DFT results

[HSE06 hybrid DFT] wurtzite GaN [P63mc], Fe on Ga's site next to Mg on Ga's site, charge -1, spin 5/2, about Cs symmetry, nucleus: Ga with 4 N at 1.91 to 1.96 Å, 3.16 Å from the atom with the most spin, mean of 2 alike: ⁶⁹Ga quadrupole coupling constant = -9.78 MHz, ηQ = 0.33, spin density integrated over the atom's Voronoi cell = 0.013 electrons, s-projected spin magnetization within the atom's PAW sphere = 0.002 electrons, atomic p spin population ρp (PAW sphere) = 0.008 electrons, d-projected spin magnetization within the atom's PAW sphere = 0.005 electrons